DFT results

* Ba3ZrIr2O9 [P63/mmc]: DFT-HSE06 calculated band gap 1.06 eV
* intermetallic Sc₁₂AgIn₃ [P4/mmm]: DFT-r2SCAN magnetisation 0.19 T, spin polarisation at Fermi level 63 %
* barium ditelluride [Pnma]: r2SCAN+rVV10 volume 36.4 Å³ per atom
* lanthanum cobalt gallium germanide (La₃CoGa₃Ge₂) [P6̄2m]: DFT-r2SCAN electrons per atom (filled shells, Ga 4s) 1.1, band centre from the Fermi level (filled shells, Ga 4s) -6.22 eV, electrons per atom (filled shells, Ga 4p) 2.0, band centre from the Fermi level (filled shells, Ga 4p) -2.88 eV, electrons per atom (filled shells, Ge 4s) 1.3, band centre from the Fermi level (filled shells, Ge 4s) -8.16 eV
* strontium chromium sulfide (SrCr₅S₈) [Cm]: DFT-r2SCAN net magnetic moment 0.29 μB per atom
* CaMn₂O₂(PO₄)₂ [Fddd]: r2SCAN+U nearest neighbours (P–O) 1.54 Å, nearest neighbours (Mn–O) 1.78 Å, nearest neighbours (Ca–O) 2.33 Å
* C₆H₁₂BNO₆ [C222₁]: DFT-HSE06 calculated least direct gap 6.65 eV, calculated band gap with spin-orbit coupling 6.65 eV
* cesium rubidium ruthenium oxide (Cs₂RbRuO₄) [C2]: DFT-r2SCAN electrons per atom (filled shells, Cs 5p) 5.9, band centre from the valence band top (filled shells, Cs 5p) -9.52 eV, electrons per atom (filled shells, Rb 4p) 5.9, band centre from the valence band top (filled shells, Rb 4p) -11.74 eV, electrons per atom (filled shells, Ru 4d) 5.7, band centre from the valence band top (filled shells, Ru 4d) -4.79 eV
* EuAuAl6 [P4/mmm]: DFT-r2SCAN net magnetic moment 0.00 μB per atom
* La4Rh7Bi6 [Im-3m]: DFT-r2SCAN mean Bader charge (La) 1.52 e, mean Bader charge (Rh) -0.67 e, mean Bader charge (Bi) -0.23 e
* sodium palladium iridium fluoride (Na₂PdIrF₈) [P1̄]: DFT-r2SCAN nearest neighbours (Ir–F) 1.91 Å, nearest neighbours (Pd–F) 1.95 Å, nearest neighbours (Na–F) 2.23 Å
* strontium europium chloride (Sr₄EuCl₁₀) [I4/mmm]: r2SCAN + SOC spin magnetisation 0.20 T
* intermetallic Sr₂NiZn₆ [P3̄m1]: DFT-r2SCAN states at the Fermi level per eV per atom of its element (Sr 4d) 0.70, states at the Fermi level per eV per atom of its element (Ni 3d) 0.49, states at the Fermi level per eV per atom of its element (Zn 3d) 0.007
* GdNiGeSi [Cmcm], 155Gd Mössbauer spectrum: DFT-r2SCAN isomer shift against a source in SmPd3 (Gd) 0.61 mm/s, quadrupole coupling (Gd) 2.72 mm/s, field gradient Vzz (Gd) 6.17 ×10²¹ V/m², field gradient's asymmetry (Gd) 0.66
* Ag₂GeS₃ [Imm2]: DFT-r2SCAN electron mass (along a) 0.086 m_e, electron mass (along b) 0.23 m_e, electron mass (along c) 0.25 m_e
* primitive-mixed CuAu CZTS: DFT-r2SCAN field gradient Vzz (Cu) 1.60 ×10²¹ V/m², field gradient's asymmetry (Cu) 0.42, quadrupole coupling size (Cu) 8.51 MHz, highest NQR line (Cu) 4.38 MHz, field gradient Vzz (Zn) 0.36 ×10²¹ V/m², field gradient's asymmetry (Zn) 0.00